DFT results

InGaZnO4 (amorphous, low density, 4.75 g/cm³), O atom (bonded to 2 In and 1 Zn at 1.92 to 2.13 Å), undefected host, quenched structure no. 7 by HSE06 on r²SCAN geometries (remark: such values missed their lab check; a learned potential made the glass) → ¹⁷O quadrupolar coupling constant C_Q -5.34 MHz
non-crystalline In-Ga oxide of metal composition In:Ga = 3:1, O atom (bonded to 4 In; to 3 In without the defect; 3.65 Å from the defect) at interstitial H (charge -1; as a hydroxyl; nearest metals Ga at 2.5 Å, In at 2.6 Å, In at 2.9 Å, Ga at 3.0 Å and In at 3.1 Å) by LAK on r²SCAN geometries (remark: such values missed their lab check; a learned potential made the glass; metals trap two of the electrons, and in HSE06 such forms are almost never as stable as charge +1) → ¹⁷O quadrupolar coupling constant C_Q 4.12 MHz
non-crystalline In-Ga oxide of metal composition In:Ga = 2:1, O atom (bonded to 1 In and 3 Ga; 2.69 Å from the defect) at interstitial H (charge +1; as a hydroxyl; nearest metals Ga at 2.5 Å, Ga at 2.6 Å, In at 2.7 Å, In at 2.8 Å and In at 2.9 Å) by HSE06 on r²SCAN geometries (remark: such values missed their lab check; a learned potential made the glass) → ¹⁷O quadrupolar coupling constant C_Q -2.67 MHz
amorphous In-Ga-Zn oxide (In:Ga:Zn = 1:1:2), O atom (bonded to 2 In and 2 Zn at 1.93 to 2.24 Å), defect-free, quenched sample 5 by r²SCAN with semicore states (remark: such values missed their lab check; a learned potential made the glass) → ¹⁷O quadrupolar coupling constant C_Q 2.27 MHz
amorphous mixed oxide of indium, gallium and zinc in the atomic proportions 1:3:2, O atom (bonded to 2 In, 1 Ga and 1 Zn; 3.73 Å from the defect) at interstitial H (charge +1; as a hydroxyl; nearest metals Ga at 2.5 Å, In at 2.6 Å, Zn at 2.7 Å, Ga at 2.9 Å and Ga at 3.3 Å) by r2SCAN (remark: such values missed their lab check; a learned potential made the glass; the sign means little, as η is near 1) → ¹⁷O quadrupolar coupling constant C_Q -1.56 MHz, quadrupole asymmetry parameter η 0.95
amorphous Ga2O3, O atom (bonded to 3 Ga; 3.29 Å from the defect) at an O vacancy holding one H (charge +1; as H on metal; the missing O was bonded to 3 Ga; nearest metals Ga at 1.8 Å, Ga at 1.9 Å, Ga at 2.4 Å, Ga at 3.3 Å and Ga at 3.6 Å) by HSE06 on r²SCAN geometries (remark: such values missed their lab check; a learned potential made the glass) → ¹⁷O quadrupolar coupling constant C_Q 5.73 MHz
non-crystalline Ga-Zn oxide of metal composition Ga:Zn = 1:5, O atom (bonded to 4 Zn; 2.79 Å from the defect) at an O vacancy holding two H (charge 0; as two H on metals; the missing O was bonded to 4 Zn; nearest metals Zn at 1.7 Å, Zn at 1.8 Å, Zn at 2.8 Å, Zn at 2.9 Å and Zn at 3.7 Å) by LAK on r²SCAN geometries (remark: such values missed their lab check; a learned potential made the glass) → ¹⁷O quadrupolar coupling constant C_Q 2.21 MHz
amorphous Ga-Zn oxide (Ga:Zn = 2:1), O atom (bonded to 3 Ga; 3.86 Å from the defect) at interstitial H (charge -1; as a hydroxyl; nearest metals Ga at 2.5 Å, Ga at 2.5 Å, Zn at 2.6 Å, Zn at 2.7 Å and Ga at 3.1 Å) by HSE06 on r²SCAN geometries (remark: such values missed their lab check; a learned potential made the glass; metals trap two of the electrons, and in HSE06 such forms are almost never as stable as charge +1; includes a lasting rearrangement of the glass) → ¹⁷O quadrupolar coupling constant C_Q 5.63 MHz